Within HSE06, cubic Ta2SrO6 (No. 225) is found to have a calculated least direct gap of 3.77 eV, a density of 7.36 g/cm³ and an energy above competing phases of 40 meV/atom. Experiment gives Ta2SrO6 (orthorhombic, Pnma) a band gap of 4.4 eV.
Within r2SCAN+U ΔSCF, scaled to measurement, trigonal SrBaSF2 (No. 156) is found to have an energy of Ce³⁺'s lowest 4f-5d absorption of 3.45 eV and an energy of Ce³⁺'s 5d-4f emission of 3.14 eV.